DFT results

HSE06 predicts that Cu on Si's site in amorphous Si2N2O (mean over sites) (remark: this method failed its lab check in oxides; a learned potential made the glass) has a (0/-1) level relative to the valence band maximum of 0.89 eV, a (0/-1) level's depth below the conduction band minimum of 3.80 eV, a (-1/-2) level relative to the valence band maximum of 2.01 eV and a (-1/-2) level's depth below the conduction band minimum of 2.68 eV.
HSE06 gives a substitutional Hf impurity at the Ga site (HfGa) in a-GaO (atomic ratio Ga:O = 40:60) (mean value for the sites sampled) (remark: this method failed its lab check; a learned potential made the glass; only 1 of 6 sites gave a value) a (+1/0) level relative to the valence band maximum of 4.87 eV, a (+1/0) level's depth below the conduction band minimum of -1.00 eV, a (0/-1) level relative to the valence band maximum of 3.08 eV and a (0/-1) level's depth below the conduction band minimum of 0.79 eV.
HSE06 gives interstitial Ni in amorphous Al2O3 (mean over sites) (remark: this method failed its lab check; a learned potential made the glass; often metastable) a (+3/+2) level relative to the valence band maximum of -0.06 eV and a (+3/+2) level's depth below the conduction band minimum of 5.52 eV.
HSE06 gives O vacancy in amorphous InGaZnO4 (mean over sites) (remark: this method failed its lab check; a learned potential made the glass; often metastable) a (+2/0) level relative to the valence band maximum of 2.85 eV and a (+2/0) level's depth below the conduction band minimum of -0.16 eV.
r²SCAN gives a substitutional Ga impurity at the Si site (GaSi) in a-SiO (atomic ratio Si:O = 33.3:66.7) (mean value for the sites sampled) (remark: the same calculation in HSE06 failed its lab check; a learned potential made the glass) a (0/-1) level relative to the valence band maximum of 0.98 eV and a (-1/-2) level relative to the valence band maximum of 7.76 eV.
r²SCAN predicts that interstitial C in amorphous AlN (mean over sites) (remark: the same calculation in HSE06 failed its lab check in oxides; a learned potential made the glass) has a (+3/+2) level relative to the valence band maximum of -0.50 eV, a (+2/+1) level relative to the valence band maximum of 1.25 eV, a (+1/0) level relative to the valence band maximum of 1.24 eV, a (0/-1) level relative to the valence band maximum of 1.68 eV, a (-1/-2) level relative to the valence band maximum of 2.03 eV and a (-2/-3) level relative to the valence band maximum of 2.87 eV.
HSE06 predicts that Ta on Zr's site in amorphous ZrO2 (mean over sites) (remark: this method failed its lab check; a learned potential made the glass) has a (+1/0) level relative to the valence band maximum of 4.41 eV, a (+1/0) level's depth below the conduction band minimum of 0.80 eV, a (0/-1) level relative to the valence band maximum of 4.58 eV, a (0/-1) level's depth below the conduction band minimum of 0.62 eV, a (+1/-1) level relative to the valence band maximum of 4.50 eV and a (+1/-1) level's depth below the conduction band minimum of 0.71 eV.
r²SCAN predicts that the C interstitial (C_{i}) in a-YO (atomic ratio Y:O = 40:60) (mean value for the sites sampled) (remark: the same calculation in HSE06 failed its lab check; a learned potential made the glass) has a (+2/-1) level relative to the valence band maximum of 2.76 eV and a (+2/-2) level relative to the valence band maximum of 2.79 eV.